Computed values

PBEsol ΔSCF on r²SCAN+rVV10 geometries gives a surface Pt atom (bonded to 9 Pt, and to Cl of the adsorbate; level with the adsorbate-free surface's top heavy atom; one of 4 alike) beside the adsorbed product of the step HfCl4 → HfCl3* + Cl* on bare (111)-oriented platinum surface (coverage 0.94 per nm²) (remark: its lab check passed, but had no case like this; the program warned about the relaxation's electronic state; the product may have lower forms) a Pt 4f7/2 core-level binding energy relative to E$_F$ (calibrated against one experimental peak) of 70.92 eV and an E$_B$(Pt 4f7/2) − E$_B$(substrate Pt 4f7/2) of -0.14 eV.